{"formula": "oxygen vacancy (V_O) in amorphous indium gallium zinc oxide with In:Ga:Zn = 3:1:1", "case": "sample mean", "xc": "HSE06 (relaxed in HSE06) + transition-state theory with r²SCAN prefactors", "remark": "a learned potential made the glass; not checked against measurements", "trap-limited defect diffusivity at 100 °C as log10(D in cm²/s), E_F at the CBM, trapping in charge state 0": -19.1, "trap-limited defect diffusivity at 200 °C as log10(D in cm²/s), E_F at the CBM, trapping in charge state 0": -15.3, "trap-limited defect diffusivity at 300 °C as log10(D in cm²/s), E_F at the CBM, trapping in charge state 0": -12.9, "trap-limited defect diffusivity at 400 °C as log10(D in cm²/s), E_F at the CBM, trapping in charge state 0": -11.2}
{"formula": "AuCu3-type MgPd3", "case": "J ∥ [001] on (110), single crystal, Fuchs-Sondheimer-type diffuse surfaces with p = 0", "xc": "r²SCAN + a Boltzmann size-effect model", "remark": "not checked against measurements; its bulk resistivity comes from a calculation that missed its lab check", "line resistivity at 295 K (5 nm CD, aspect ratio 1) [micro-ohm cm]": 27.0, "line resistivity at 295 K (10 nm CD, aspect ratio 1) [micro-ohm cm]": 18.2, "line resistivity at 295 K (20 nm CD, aspect ratio 1) [micro-ohm cm]": 13.3}
{"formula": "Si0.5Ge0.5(100)-(2×1), with one H on each dimer atom", "case": "O atom (bonded to 2 Si of the surface) of reacted O3 (split into O (on Si) and O2 (on Ge and Si)), coverage 0.82 per nm²", "xc": "r²SCAN+rVV10", "remark": "one random arrangement of the alloy; other products may be lower", "length of the shortest bond from oxygen to surface silicon [Å]": 1.63, "maximum bond length r_max(O–Si_surf) [Å]": 1.66, "height above the topmost non-hydrogen atom of the adsorbate-free surface [Å]": -0.2}
{"formula": "SnEt4 adsorbed on hydroxylated α-Al2O3(0001), with 15.3 bridging OH per nm²", "case": "adsorbed without dissociation, 0.73/nm²", "xc": "RPBE-D3//r²SCAN+rVV10", "remark": "not checked against measurements", "E_ad (negative values indicate attraction to the surface) [eV]": -0.86}
{"formula": "tungsten at the coincidence-lattice interface of ruthenium (0001) with the titanium-terminated (111) face of TiN", "case": "1 solute per 1.01 nm², 16:13 surface unit cell match, twist angle 13.9°, TiN strain 0.3% and 0.3%", "xc": "r2SCAN meta-GGA", "remark": "this method missed its lab check; an idealized interface, with no sites tried inside the TiN; the conductor would break within itself first", "Rice-Wang change in work of separation per solute atom, solute on the Ru fracture surface (negative if embrittling) [eV]": -0.32, "change in work of separation per unit area (solute on the Ru fracture surface) [J/m²]": -0.05}
{"formula": "α-quartz SiO2", "sg": "P3221", "case": "As_Si–H_i pair, charge +1, spin 1/2, about C1 symmetry, nucleus: O with 1 Si at 1.66 Å and 1 As at 1.73 Å, 1.73 Å from the atom with the most spin", "xc": "r²SCAN on HSE06 geometries", "remark": "this charge is never the stable one; in a test radical the isotropic part was over 25% off the all-electron value", "a_iso(¹⁷O) [MHz]": -69.9, "¹⁷O dipolar hyperfine coupling T (A∥ = a_iso + 2T) [MHz]": -38.6}
{"formula": "O vacancy in the vicinity of the a-InGaZnO4/a-HfO2 interface", "case": "interface 1, depth 1.4 Å into a-InGaZnO4, CN(Ga) = 1, CN(Zn) = 2", "xc": "HSE06 hybrid DFT", "remark": "one site in one model; a metastable level; the glass itself may hold the carrier; includes a wider rearrangement of the stack; the carrier is trapped on other atoms nearby; not converged with the cell's size; this method missed its lab check; includes rebonding", "optical (vertical) transition level ε_opt(0→+1) with respect to the valence band maximum of amorphous InGaZnO4 [eV]": 1.43, "E_rel (q: 0 → +1, after the vertical transition) [eV]": 1.20, "ΔQ = (Σ m_i ΔR_i²)^½ between charge states +1 and 0 [amu^½ Å]": 9.7}
{"formula": "the reaction Ru(cyclo[C(C(CH3)2)CHCHC(CH3)CHCH])* → Ru* + cyclo[C(C(CH3)2)CHCHC(CH3)CHCH]* on Ru(0001)", "xc": "optB88-vdW//rev-vdW-DF2", "remark": "the same calculation in rev-vdW-DF2 missed its lab check; the barrier may be too low, as DFT didn't follow the whole path", "transition-state energy relative to the adsorbed reactant [eV]": 0.38}
{"formula": "O vacancy in the vicinity of the a-In3GaZn2O8/a-Al2O3 interface", "case": "interface 2, depth 5.2 Å into a-In3GaZn2O8, CN(In) = 2, CN(Zn) = 2", "xc": "HSE06 hybrid DFT", "remark": "one site in one model; one charge is only metastable; the glass itself may hold the carrier; a lower structure may be missing; this method missed its lab check", "(+2/+1) charge transition level above the VBM of amorphous In3GaZn2O8 [eV]": 2.91, "trap level (+2/+1) below E_C of a-In3GaZn2O8 [eV]": -0.65, "(+2/+1) charge transition level above the VBM of amorphous Al2O3 [eV]": 3.39, "trap level (+2/+1) below E_C of a-Al2O3 [eV]": 2.05, "(+2/0) charge transition level above the VBM of amorphous In3GaZn2O8 [eV]": 2.37, "trap level (+2/0) below E_C of a-In3GaZn2O8 [eV]": -0.11}
{"formula": "amorphous-phase InGaZnO4", "case": "O atom (bonded to 1 In, 1 Ga and 2 Zn; 3.97 Å from the defect) at an O vacancy holding two H (charge 0; as two H on metals; the missing O was bonded to 2 In and 1 Zn; nearest metals In at 2.0 Å, In at 2.4 Å, Zn at 3.2 Å, Ga at 3.3 Å and Ga at 3.6 Å)", "xc": "r2SCAN meta-GGA", "remark": "not checked against measurements; a learned potential made the glass; with the core hole its sign may differ", "initial-state chemical shift of the O 1s binding energy from its mean in the defect-free film [eV]": -0.03, "defect-induced initial-state shift in the O 1s binding energy of the same atom [eV]": -0.04}
{"formula": "Si-I", "case": "La_Si defect", "xc": "HSE06 hybrid DFT", "remark": "not converged with the cell's size; less sure for a partly filled d or f shell; a charge may not be stable; not checked against measurements", "ε(0/+1) − E_v [eV]": 0.56, "donor ionization energy (0/+1) [eV]": 0.58, "acceptor ionization energy (−1/0) [eV]": 0.75, "E_c − ε(−1/0) [eV]": 0.39}
{"formula": "wurtzite GaN", "case": "Hg_Ga defect, ground-state structure at each charge state q", "xc": "HSE06 hybrid DFT", "remark": "not checked against measurements", "lowest principal elastic dipole moment at charge 0 (positive sign: defect expands the lattice) [eV]": 8.8, "middle principal value of the elastic dipole tensor P_ij at q = 0 (positive = expands the crystal) [eV]": 13.4, "largest principal value of the elastic dipole tensor in charge state 0 (positive for lattice expansion) [eV]": 14.6}
{"formula": "N on O's site in amorphous In-Ga-Zn oxide (In:Ga:Zn = 1:1:2)", "case": "at an O site originally bonded to Ga at 1.88 Å, Zn at 2.02 Å, Zn at 2.07 Å, Zn at 2.08 Å", "xc": "DD-PBE0", "remark": "a learned potential made the glass; not checked against measurements, and a related check on crystals missed; a single hole may be bound too weakly; one site in one model; may include the glass's own relaxation", "donor ionization energy (0/+1) [eV]": 2.00, "ε(0/+1) − E_v [eV]": 1.57}
{"formula": "rutile TiO2 with 1 Ti replaced by Ca and 2 O by F in a supercell of 8 formula units", "case": "lowest-energy configuration found, relaxed to zero stress, space group P1, parent rutile axes with a ≤ b", "xc": "DFT-LDA", "remark": "not checked against measurements", "lattice parameter a [Å]": 4.601, "unit-cell edge length b [Å]": 4.622, "c-axis length [Å]": 2.995, "cell volume per formula unit [Å3]": 31.85, "largest absolute difference between a cell angle and 90° [°]": 0.7}
{"formula": "aqueous cleavage of the Si-H bond of Si(OSiH3)(SiH3)(OH)-H (a cluster model of silicon with oxygen) by HF", "case": "3 added explicit waters, c(etchant) = 1 mol/L, associative path instead of the lowest path located", "xc": "DLPNO-CCSD(T)/CBS//B3LYP-D4 plus ωB97M-V/SMD solvation", "remark": "this method missed its lab check", "Gibbs free energy barrier at 25 °C (largest rise from the reactants or any preceding minimum) [kJ mol⁻¹]": 78.5}
{"formula": "transition structure for the gas-phase conversion of Al(CH3)3 and Si(NH2)(OSiH3)3 into Al(CH3)2(NH2) and Si(CH3)(OSiH3)3", "case": "singlet path; second reactant: a molecular model of an amino group on oxide; surface modeled: silicon oxynitride", "xc": "ωB97X-D3(BJ)", "imaginary frequency magnitude [1/cm]": 151, "additional inter-reactant Al–Si bond distance [Å]": 2.69, "Mayer bond order of the additional Al–Si bond between the two reactants": 0.19, "net Hirshfeld charge on the first reactant moiety [e]": 0.05}
{"formula": "bare W(110)", "case": "ordered monolayer of the carboxylic acid C13H26O2 (R-COOH → RCOO* + ½ H2, R = dodecyl), 4.04 molecules per nm², 2 per cell", "xc": "r²SCAN+rVV10 on rev-vdW-DF2 geometries", "remark": "this kind of calculation missed its lab check; such changes were mostly too negative", "ΔΦ [eV]": -2.23}
{"formula": "adsorbate-free Cu2O(111)", "case": "ordered monolayer of the thiol C10H5F17S (R-SH → RS* + H*, R = 1H,1H,2H,2H-perfluorodecyl, H* on a surface anion), packing density 3.23 molecules/nm², 1 per supercell", "xc": "BEEF-vdW on rev-vdW-DF2 geometries", "remark": "not checked against measurements; a non-stoichiometric surface may be more stable; includes a rearrangement of the surface", "reaction energy per molecule relative to the uncoated surface and gas-phase molecules (negative = favorable) [eV]": -2.40}
{"formula": "reaction Ir(acac)(CO)2(g) + 3/2 O2(g) → Ir(s) + 7 CO(g) + 7/2 H2(g)", "case": "acac: acetylacetonate", "xc": "RPBE//rev-vdW-DF2", "remark": "this method missed its lab check, putting depositions too far uphill", "reaction energy without zero-point or thermal corrections [eV]": 1.57, "ΔG at 200 °C with each gas at 1 bar [eV]": -4.95, "ΔG at 300 °C with each gas at 1 bar [eV]": -6.09, "ΔG at 400 °C with each gas at 1 bar [eV]": -7.22}
{"formula": "a-In–Ga–Zn–O with cation ratio In:Ga:Zn = 2:1:1", "case": "Zn atom (bonded to 5 O; 2.74 Å from the defect) at an O vacancy (charge 0; the missing O was bonded to 2 In and 1 Ga; nearest metals Ga at 1.6 Å, In at 1.9 Å, In at 2.6 Å, Zn at 2.7 Å and Zn at 2.9 Å)", "xc": "LAK on r²SCAN geometries", "remark": "such values missed their lab check; a learned potential made the glass", "QCC C_Q for Zn-67 [MHz]": 9.1}
{"formula": "the transition state of the gas-phase oxygen transfer MoOCl3 + CO → MoCl3 + CO2", "case": "quartet path", "xc": "ωB97X-D3(BJ)", "Mo-O distance (breaking bond) [Å]": 1.90, "Mayer bond order of the breaking Mo–O bond": 0.95, "length of the forming C–O bond [Å]": 1.90, "Mayer bond order of the forming C-O bond": 0.30}
{"formula": "MoCl5 on clean Co(0001)", "case": "adsorbed without dissociation, 1.19/nm²", "xc": "r²SCAN+rVV10", "remark": "at best metastable, as a reacted form is lower in r2SCAN+rVV10", "sum of the net atomic Bader charges over the adsorbate [e]": -1.41, "adsorbate-induced work function change [eV]": 0.76, "absolute Hirshfeld spin moment of the adsorbate [μB]": 2.43}
{"formula": "aqueous conversion of [Hf(NO3)(OH)(H2O)5]²⁺ (dodecahedral, singlet, ligand bound by 2 O) to [Hf(NO3)(OH)(H2O)6]²⁺ (tricapped trigonal prismatic, singlet, ligand bound by 2 O)", "case": "balanced by liquid water; ligand, in any protonation state: nitrate", "xc": "ωB97M-V/SMD//B3LYP-D4 with 12 explicit outer waters and a learned potential's vibrations", "remark": "not checked against measurements; unsure by about 10 kJ/mol", "standard ΔG at 25 °C [kJ mol⁻¹]": 8.0}
{"formula": "Cu", "sg": "Fm-3m", "case": "cleavage through a sheet of Te on Cu sites in the (111) plane, Te areal density 4.52 nm⁻², i.e. 1 per 4 in-plane primitive cells, uncharged cell, interlayer spacing 2.06 Å at the cut", "xc": "r²SCAN+rVV10 on r²SCAN geometries", "remark": "not checked against measurements", "change in rigid work of separation per Te atom relative to the pure crystal [eV]": -1.94, "σ_max of the rigid traction–separation curve (estimated at the r²SCAN peak position) [GPa]": 14.6, "relative change in maximum cleavage stress with respect to the pristine crystal, estimated at the separation where the r²SCAN traction peaks [%]": -39.2}